Simulation summary

According to DFT (PBEsol), the (100) surface of In4AlAs2Sb3 (Imm2) (4.4 Å film) has an electron affinity of 3.90 eV.
According to hybrid DFT (HSE06), the (010) facet of Ti4CoAl3 (Cm) (6.0 Å thin film) (remark: doubtful: the cells may differ in a second way, such as a distortion that only some of them made, so their differences needn't come from the stated change) has a work function of 3.88 eV.
At the DFT (PBEsol) level, the (010) facet of Zn2SnAs3 (Cc) (12.2 Å thin film) shows a work function of 5.21 eV.
According to rev-vdW-DF2, ordered Sr0.5Ca0.5Mg4Ge3 (I4/mmm) has a density of states within about 0.4 eV of the Fermi level of 0.178 states/eV per atom.